DFT results

compound & space group & case & functional & remark & m$_{e}$* [m_0] \\
\hline
GaAlPSb & Pm & - & GGA-PBE & doubtful: the gap is so narrow that the bands may be inverted & 0.07 \\
sodium manganese indium telluride NaMn$_{2}$InTe$_{4}$ & I$\bar{4}$2m & +1.5% axial strain in the [110] direction & GGA-PBE & - & 0.94 \\
Li$_{2}$BiAsF$_{12}$ & P$\bar{1}$ & - & r²SCAN & - & 1.96 \\
K5Sr2P3 & Fmmm & - & PBE+D3(BJ) & - & 0.18 \\
SnSi$_{7}$C$_{8}$ & P3m1 & - & PBEsol+D3(BJ) & - & 0.38 \\
GeAsO$_{3}$ & Fm$\bar{3}$m & - & GGA-PBEsol & - & 0.25 \\
Li$_{4}$NCl & R$\bar{3}$m & -3% biaxial strain parallel to (0001) & GLLB-SC & - & 0.48 \\
potassium tantalum oxide K$_{3}$TaO$_{8}$ & I$\bar{4}$2m & -1.6% biaxial strain parallel to (001) & r²SCAN & - & 1.56 \\